Simulation summary

Crystal; Symmetry; Case; Theory; Remark; Result
MoNi4; I4/m; -3% biaxial strain in the (001) plane; SevenNet-0 (machine-learned potential); -; "energy relative to the unstrained cell 11.31 meV/atom; mean in-plane stress, positive in tension -5.554 GPa"
As2SSe2; R-3m; -2.25% biaxial strain in the (0001) plane, other dimensions held; SevenNet-l3i5+D3(BJ) (machine-learned potential); -; "energy relative to the unstrained cell 9.986 meV/atom; mean in-plane stress, positive in tension -3.680 GPa"
kesterite Cu2ZnSnSe4; I-4; +2% biaxial strain in the (001) plane; r²SCAN+D3(BJ)-ATM; -; "energy relative to the unstrained cell 4.035 meV/atom; mean in-plane stress, positive in tension 1.392 GPa"
CaZnP; C2/m; +3% uniaxial strain along [010], other dimensions held; r2SCAN; -; "energy relative to the unstrained cell 6.156 meV/atom; uniaxial stress, positive in tension 2.986 GPa"
Hf5ZrO6; P-6; +1.5% shear strain between [1-100] and [0001]; HSE06; -; "energy relative to the unstrained cell 1.298 meV/atom; shear stress 2.222 GPa"
CuAlSTe; Cc; +1% biaxial strain in the (001) plane; PBEsol; -; "energy relative to the unstrained cell 1.045 meV/atom; mean in-plane stress, positive in tension 0.755 GPa"
cubic SrF2; -; +4.5% shear strain between [001] and [110]; r2SCAN; -; "energy relative to the unstrained cell 3.381 meV/atom; shear stress 1.492 GPa"
InBi; P4/nmm; +2.25% shear strain between [100] and [001]; PET-OMat-S (machine-learned potential); -; "energy relative to the unstrained cell 0.897 meV/atom; shear stress 0.401 GPa"
GaAl3As2Sb2; P3m1; +3.38% shear strain between [0001] and [11-20]; r²SCAN+rVV10+SOC; -; "energy relative to the unstrained cell 2.659 meV/atom; shear stress 0.975 GPa"
ScInAl2N4; R3m; +0.5% biaxial strain in the (0001) plane; GAM; -; "energy relative to the unstrained cell 0.565 meV/atom; mean in-plane stress, positive in tension 2.274 GPa"
SiC; P3m1; -1.5% uniaxial strain along [11-20]; r2SCAN; -; "energy relative to the unstrained cell 3.722 meV/atom; uniaxial stress, positive in tension -7.773 GPa"
ZnTe; P6422; -2.4% biaxial strain in the (11-20) plane; PBEsol; -; "energy relative to the unstrained cell 9.956 meV/atom; mean in-plane stress, positive in tension -2.596 GPa"
Bi2OS2; P4/nmm; +4.5% shear strain between [001] and [100]; r²SCAN+D3(BJ); -; "energy relative to the unstrained cell 2.049 meV/atom; shear stress 0.680 GPa"
In3GaTeS3; Pm; +1% biaxial strain in the (001) plane; PBEsol; -; "energy relative to the unstrained cell 0.939 meV/atom; mean in-plane stress, positive in tension 0.598 GPa"
InGaZnO4; R3m; +1% uniaxial strain along [0001]; r2SCAN; -; "energy relative to the unstrained cell 0.694 meV/atom; uniaxial stress, positive in tension 1.923 GPa"
SnSiO4; Cmmm; +2% uniaxial strain along [001], other dimensions held; rigid-ion Morse (force field); -; "energy relative to the unstrained cell 5.379 meV/atom; uniaxial stress, positive in tension 8.325 GPa"
Bi3InS6; R3m; +4.5% biaxial strain in the (0001) plane, other dimensions held; LDA; -; "energy relative to the unstrained cell 40.53 meV/atom; mean in-plane stress, positive in tension 5.564 GPa"
In2Ga2STe3; P3m1; +1.5% biaxial strain in the (0001) plane; LDA; -; "energy relative to the unstrained cell 3.117 meV/atom; mean in-plane stress, positive in tension 1.094 GPa"
Janus SnSSe; -; +1% uniaxial strain along [11-20]; LDA; -; "energy relative to the unstrained cell 0.672 meV/atom; uniaxial stress, positive in tension 1.004 GPa"
Sn3S5Se; P31m; +1.5% biaxial strain in the (0001) plane, other dimensions held; PET-OMAD-S+D3(BJ) (machine-learned potential); -; "energy relative to the unstrained cell 4.762 meV/atom; mean in-plane stress, positive in tension 2.290 GPa"
ordered Si0.5Sn0.5; Fmmm; +0.8% biaxial strain in the (010) plane; r2SCAN; -; "energy relative to the unstrained cell 1.289 meV/atom; mean in-plane stress, positive in tension 0.906 GPa"
Ta2WO8; Cm; +2.25% biaxial strain in the (001) plane, other dimensions held; PBEsol; -; "energy relative to the unstrained cell 23.99 meV/atom; mean in-plane stress, positive in tension 11.82 GPa"
SrMg2P2; P-3m1; +1.6% uniaxial strain along [0001]; PET-MAD-S 1.6+D3(BJ) (machine-learned potential); -; "energy relative to the unstrained cell 1.740 meV/atom; uniaxial stress, positive in tension 1.495 GPa"
TaW3Mo4; Pmmm; -0.75% biaxial strain in the (100) plane; HSE06; doubtful; energy relative to the unstrained cell 3.325 meV/atom